| compound | case | method | remark | result |
|---|---|---|---|---|
| clean GaN(10-10) surface | surface Ga atom (bonded to 3 N, and to N of the adsorbate; level with the adsorbate-free surface's top heavy atom) beside intact adsorbed NH3, coverage 1.01 per nm² | PBEsol ΔSCF on r2SCAN+rVV10 geometries | its lab check passed, but had no case like this | XPS chemical shift of Ga 2p3/2 from the substrate component 0.35 eV |
| clean GaAs(110) surface | surface Ga atom (bonded to 3 As, and to C of the adsorbate; 0.1 Å below the adsorbate-free surface's top heavy atom) beside reacted GaEt3 (split into C4H10Ga (on As) and C2H5 (on Ga)), coverage 0.74 per nm² | PBEsol ΔSCF on r2SCAN+rVV10 geometries | its lab check passed, but had no case like this; other products may be lower | XPS chemical shift of Ga 2p3/2 from the substrate component -0.37 eV |
| AlN(10-10) surface with every topmost Al capped by one OH and every topmost N by one H | Ga atom (bonded to 3 C, and to O of the surface) of intact adsorbed GaMe3, coverage 1.08 per nm² | HSE06 ΔSCF on r2SCAN+rVV10 geometries | not checked against measurements; the surface is metastable, as it has a lower form | chemical shift of the Ga 2p3/2 binding energy referenced to Ga bonded to 3 C in trimethylgallium (TMG) vapor -2.14 eV |
| hydroxylated m-ZrO₂(-111) slab with 4.5 bridge-bonded OH per nm² of surface | Ga atom (bonded to 3 C, and to O of the surface) of intact adsorbed GaMe3, coverage 0.75 per nm² | PBEsol ΔSCF on r2SCAN+rVV10 geometries | not checked against measurements; a bond of the surface opens | chemical shift of the Ga 2p3/2 binding energy referenced to Ga bonded to 3 C in trimethylgallium (TMG) vapor -2.50 eV |
| bare (010) β-Ga₂O₃ | surface Ga atom (bonded to 3 O, and to C of the adsorbate; 0.1 Å above the adsorbate-free surface's top heavy atom) beside reacted GaMe3 (split into C2H6Ga (on O) and CH3 (on Ga)), coverage 0.73 per nm² | HSE06 ΔSCF on r2SCAN+rVV10 geometries | its lab check passed, but had no case like this; the surface is metastable, as it has a lower form; other products may be lower | XPS chemical shift of Ga 2p3/2 from the substrate component -0.53 eV |